Calculated properties

strontium iridium palladium oxide SrIrPdO6 (P312) / vdW-DF-cx / density of states within about 0.2 eV of the Fermi energy 0.458 states/eV per atom / electron spin polarization in an energy window around EF 1.94 % / maximum site-projected spin moment 1.040 μ_B